First-principles data

compound & space group & system & functional & remark & result & lab value \\
\hline
splitting of chemisorbed Cu(C₂H₄) into a copper adatom and adsorbed C₂H₄ on Cu(111) & - & - & harmonic transition-state theory on rev-vdW-DF2 & this method missed its lab check on barriers & log10 of the forward rate constant in s⁻¹ at 200 °C 5.1; log10 of the forward rate constant in s⁻¹ at 300 °C 6.5; log10 of the forward rate constant in s⁻¹ at 400 °C 7.6; log10(k_rev/s⁻¹) at 300 °C, per site at unit coverages 11.9 & - \\
gas-phase dissociation AlMe2(StBu) → AlMe(StBu) + CH3 & - & - & B2GP-PLYP-D3(BJ)//ωB97X-D3(BJ) & not checked against measurements & BDE(0 K) 3.39 eV & - \\
reaction Rh(EtCp)(chd)(g) + 13 NH3(g) → Rh(s) + 13 HCN(g) + 43/2 H2(g) & - & chd: 1,3-cyclohexadiene & CCSD(T) with measured sublimation enthalpies & - & 298 K reaction enthalpy 22.05 eV & - \\
zincblende BP & - & C_P center, charge -1, no free-carrier scattering, 1e20 defects/cm³ & PBEsol (partly with r2SCAN force constants) + T-matrix and Boltzmann transport & the same calculation in r2SCAN missed its lab check on dopants that give free carriers; from a small supercell, whose images affect the defect strongly & phonon thermal conductivity at room temperature with mean free paths limited to 20 nm by boundary scattering 29.7 W/m-K; phonon thermal conductivity at room temperature with mean free paths limited to 100 nm by boundary scattering 81.7 W/m-K; phonon thermal conductivity at room temperature with mean free paths limited to 1000 nm by boundary scattering 203 W/m-K & - \\
SiCl3 adsorbed on α-cristobalite SiO2(101) with 4.9 single silanols per nm² & - & coverage 0.61 per nm², intact & ωB97M-V//r2SCAN+rVV10 & the same calculation in r2SCAN+rVV10 missed its lab check & energy of adsorption, negative when adsorption is favorable -0.50 eV & - \\
HfBe5 & P6/mmm & r2SCAN structure & DFT (r2SCAN) & - & areal ballistic conductance for transport normal to the (0001) plane 0.358 ×10¹⁵ S/m²; areal ballistic conductance for transport normal to the (101̄0) plane 0.428 ×10¹⁵ S/m²; areal ballistic conductance for transport normal to the (112̄0) plane 0.425 ×10¹⁵ S/m²; areal ballistic conductance for transport normal to the (101̄1) plane 0.404 ×10¹⁵ S/m² & - \\
MoF₆* dissociation to MoF₅* + F* at the (110) surface of molybdenum & - & - & r2SCAN+rVV10//rev-vdW-DF2 & the same calculation in rev-vdW-DF2 missed its lab check; the saddle is mainly another motion than the bond's breaking & transition-state energy referenced to the vapor-phase reactant -2.82 eV & - \\
clean Ir(111) surface after uptake of 11.8 H atoms/nm² & - & removal of one surface atom as IrH(g), 0.76 nm² cell & r2SCAN+rVV10 & not checked against measurements; an upper bound & energy required for removal at the least strongly held site found, any ligands being taken from the surface 7.89 eV & - \\
cyclo[C(CH₂CH₃)(SiI₂)CHCHCHCH]* → cyclo[C(CH₂CH₃)(SiI)CHCHCHCH]* + I* on δ-Ni₂Si(100) with Ni termination, lattice axes ordered b < a < c & - & - & RPBE//rev-vdW-DF2 & not checked against measurements & reaction energy with each species adsorbed separately -0.50 eV & - \\
gas-phase dissociative ionization e⁻ + Rh(hfac)(CO) → Rh(hfac)⁺ + CO + 2 e⁻ & - & hfac: hexafluoroacetylacetonato & B2GP-PLYP-D3(BJ)//ωB97X-D3(BJ) & not checked against measurements & thermodynamic threshold (T = 0 K) 10.43 eV & - \\
ZnGaInO₄ & P2/m, No. 10 & Li_Zn–Hᵢ pair, Ga and Zn ordered in rows, charge +1, spin 1/2, about C1 symmetry, nucleus: Ga with 5 O at 1.85 to 2.10 Å, 1.98 Å from the atom with the most spin & DD-PBE0 on HSE06 geometries & the isotropic part lacks core polarization & ⁶⁹Ga isotropic hyperfine coupling -60.7 MHz; dipolar hyperfine coupling T(⁶⁹Ga) (A∥ = A_iso + 2T) -0.99 MHz & - \\
diamond cubic Si & Fd-3m & Zn on Si's site, in its lowest form at each charge & hybrid DFT (HSE06) & the spin is unsure & trap level Et − Ev (0/-1) 0.32 eV; rate of change with pressure of ET − EV for the (0/-1) level -5 meV/GPa; pressure dependence of the (0/-1) level depth below EC, d(EC − ET)/dP -13 meV/GPa & Si (Fd-3m): defect level above the valence band 0.56 eV (for Zn, acceptor, upper of two levels) \\
otherwise H-covered 4H-SiC(11-20) & - & reaction SiCl4(g) → SiCl3* + Cl* (dissociative adsorption; SiCl3 goes to the C atom and Cl to the Si atom) at two bonded surface atoms (bare Si and bare C), 1.07 nm² cell & r2SCAN+rVV10 & not checked against measurements & adsorption energy before reaction, E(adsorbed) − E(separated) -0.47 eV; energy change on going from the separated reactants to the product -1.53 eV & - \\
amorphous oxide with a metal composition of In:Ga:Zn = 1:1:2 & - & In atom (neighbours O at 2.07, 2.16, 2.17, 2.26 and 2.26 Å; nearest metal Ga at 2.91 Å; 3.69 Å from the defect) at an O vacancy holding one H (charge 0; as H on metal; the missing O was bonded to 1 In and 2 Zn; nearest metals Zn at 1.8 Å, Zn at 2.2 Å, Zn at 2.8 Å, In at 3.0 Å and Zn at 3.3 Å) & HSE06 on r2SCAN geometries & a learned potential made the glass; it may ionize in a larger cell; this form is never the stable one in HSE06 & s contribution to the local spin moment in the PAW sphere 0.038 electrons; atomic p spin population (PAW sphere) 0.027 electrons; d component of the site-projected spin magnetisation (PAW sphere) 0.009 electrons & - \\
a 4-atom Ni cluster on Ru(0001), with a quarter layer of O in hcp hollows (2×2) & - & - & r2SCAN+rVV10 & the slab's magnetism may be an artefact; this method missed its lab check; reactions weren't searched for, so a lower one may exist & energy difference E(surface bonds broken) − E(lowest intact form) -0.47 eV & - \\
Ta & Im3̄m, No. 229 & freestanding [100]-oriented nanowire, 0.79 nm in diameter,, 9 atoms per repeat, 300 K, current along the wire & PBEsol on rescaled r2SCAN geometries & not checked against measurements; functionals differ widely on its moments; its moments gain little, and may vanish with more k-points & ballistic Landauer conductance 11.8 G₀; area-specific ballistic conductance G_bal/A 1.89 ×10¹⁵ S/m²; ballistic conductance per area normalized to the bulk value 1.02; conductivity relative to bulk at the same constant relaxation time 0.806 & - \\